DFT results

According to r2SCAN meta-GGA, Pb5Ge6C in Pm has an atomic volume of 25.5 Å³ per atom.
According to HSE06 hybrid DFT, HgZnSe2 in Cm ([11-20] axis strained uniaxially by +1.5%) has an atomic volume of 26.4 Å³ per atom.
At the GGA-PBEsol level, W2FePt9 in P4/mmm shows an atomic volume of 14.9 Å³ per atom.
According to PET-MAD-S 1.6+D3(BJ) (machine-learned potential), InAlPAs in P3m1 has an atomic volume of 23.9 Å³ per atom.
According to r2SCAN meta-GGA, In5GaN5As in P3m1 has an atomic volume of 16.6 Å³ per atom.
At the GGA-PBEsol level, Ba2Y2Sn2O in I4/mmm shows an atomic volume of 29.3 Å³ per atom.
At the r2SCAN meta-GGA level, Ca4NiO6 in R-3c shows an atomic volume of 12.1 Å³ per atom.
At the PET-OMat-S (machine-learned potential) level, Ba2BiVN4 in P4mm (P = 16 GPa) shows an atomic volume of 16.1 Å³ per atom.
According to GGA-PBEsol, CaCoSb2 in P4/nmm (P = 8 GPa) has an atomic volume of 19.9 Å³ per atom.
At the WC level, Zr2CoNiPb2 in P-4m2 shows an atomic volume of 19.6 Å³ per atom.
According to rev-vdW-DF2, Pt4S5Te3 in Pm has an atomic volume of 20.6 Å³ per atom.
According to r2SCAN+D3(BJ), Sb2SSe2 in P-3m1 has an atomic volume of 26.4 Å³ per atom.